Computed values

compound, space group, case, experimental value, functional, remark, result
Ba2ZrTiO6, P4/mmm, -, -, MACE-MPA-0+D3(BJ) (machine-learned potential), -, volume per atom 14.1 A^3/atom
ZrHfSi2, Pmmm, -, -, GGA-PBE, -, volume per atom 18.0 A^3/atom
cubic Co₃Se₄, -, -, -, GGA-PBE, doubtful, spin polarization near EF -4.14 %; largest single-site spin moment (m_max) 0.165 Bohr magnetons
Hf₃NbO₈, "P4̄m2, No. 115", -, -, revPBE, -, calculated Eg 0.00 eV
LiFeN, "P6₃mc, No. 186", "+1.5% [0001] uniaxial strain, lateral dimensions fixed", -, vdW-DF-C09, -, lowest Γ-point phonon frequency excluding acoustic modes (imaginary reported as negative) 51.40 1/cm
HgCuSTe, "P4̄m2, No. 115", -, -, GGA-PBE, -, lowest Γ-point phonon frequency excluding acoustic modes (imaginary reported as negative) 15.55 1/cm
PbSnS₂, "Pmm2, No. 25", -, -, CHGNet 0.3.0 (machine-learned potential), doubtful, volume per atom 26.1 A^3/atom
InAlO₃, "Cm, No. 8", -, -, MACE-MPA-0 (machine-learned potential), -, incompressibility 89 GPa
YTaO4, P21/c, on the lattice of LaTaO4, "YTaO4 (phase not stated): optical gap 5.1 eV (undoped, absorption and luminescence spectra)", GGA-PBE, -, calculated Eg 3.73 eV
ordered In₀.₇₅Ga₀.₁₂₅Al₀.₁₂₅N, "P3m1, No. 156", "+3% (0001) biaxial strain, out-of-plane dimension fixed", -, LDA, doubtful, strain-induced change in total energy 26.61 meV/atom
TaRuIrCo, "Pmmm, No. 47", +1.2% uniaxial deformation along [010], -, vdW-DF-cx, -, density of states within about 0.2 eV of the Fermi energy 0.880 states/eV per atom; average electron speed at the Fermi level 3.803 10⁵ m/s
monoclinic InSe, "C2/m, No. 12", 0.5 GPa, -, PBEsol+D3, doubtful: this method may have relaxed the cell to another structure than the given one, lowest Γ-point phonon frequency excluding acoustic modes (imaginary reported as negative) 23.47 1/cm